r2SCAN+rVV10 predicts that the band of the bend of GeH bonded to three Si (mixed with the bend of SiH bonded to four Si; 2 modes per cell) at the reacting site before the step H* + H* → H2(g) (at an adatom and the nearest rest atom (Si-H and Ge-H)) on otherwise clean Si(111)-2×2 with adatoms (cell covering 1.5 square nanometres) (remark: not checked against measurements) has an IR intensity per cell with the field normal to the surface of 0.0 km/mol. r2SCAN+rVV10 gives the band of the torsion of OH bonded to Si (one mode per cell) at the reacting site after the step O-H* + Hf(OiPr)4 → O-Hf(OiPr)3* + iPrOH on α-cristobalite SiO2(101) with 4.9 single silanols per nm² (1.6 nm² cell) (remark: not checked against measurements; the product may have lower forms) an IR intensity per cell with the field normal to the surface of 3.5 km/mol. GGA-PBEsol gives the band of the scissor of NH2 bonded to Hf and Si (3 modes per cell) at the reacting site after the step N-H* + HfCl4 → N-HfCl3* + HCl on β-phase Si₃N₄ (0001) surface with areal densities of 6.0 NH₂/nm² and 6.0 NH/nm² (cell covering 1.5 square nanometres) (remark: not checked against measurements; the product may have lower forms; rough, from few k-points) a sum of the two in-plane components of the infrared intensity per cell of 23 km/mol. rev-vdW-DF2 gives the band of the antisymmetric deformation of CH3 bonded to C (6 modes per cell) at the reacting site after the step O-H* + Si(OEt)4 → O-Si(OEt)3* + EtOH on amorphous InGaZnO₄ with 6.9 OH/nm² (cell covering 1.2 square nanometres) (remark: not checked against measurements; one small patch, and a learned potential made the glass; the product may have lower forms) an IR intensity per cell with the field normal to the surface of 6.6 km/mol. r2SCAN+rVV10 predicts that the band of the antisymmetric C-H stretch of CH3 bonded to N (the higher in wavenumber of 2 such; 2 modes per cell) at the reacting site before the step O-H* + O-SiMe2(NMe2)* → (O)2SiMe2* + HNMe2 (earlier: SiMe2(NMe2)2 binds at O-H and loses NMe2 as HNMe2) on α-Al₂O₃(0001) (hydroxylated, bridging OH: 15.3 nm⁻²) (cell covering 1.4 square nanometres) (remark: not checked against measurements) has an IR intensity per cell with the field normal to the surface of 0.7 km/mol.